DFT results

compound, symmetry, case, theory, remark, isotropic component of the ⁴⁵Sc hyperfine interaction [MHz], ⁴⁵Sc dipolar hyperfine coupling constant T (A∥ = a_iso + 2T) [MHz]
HZO, "Pc, monoclinic", "Hf-site Sc, polar orthorhombic phase, Hf and Zr in alternate (001) planes, charge 0, spin 1/2, about C1 symmetry, nucleus: Sc with 7 O at 2.11 to 2.32 Å, part of the defect, 2.16 Å from the atom with the most spin", HSE06 hybrid DFT, "transition-metal guests' couplings missed their lab check; a lower, rearranged state exists", -14.7, -0.29
w-aluminum nitride, -, "Be-Sc pair (Be_Al–Sc_Al), charge +1, spin 1, about C1 symmetry, nucleus: Sc with 4 N at 2.02 to 2.14 Å, part of the defect, 3.77 Å from the atom with the most spin", r2SCAN on HSE06 geometries, transition-metal guests' couplings missed their lab check, 29.1, 13.1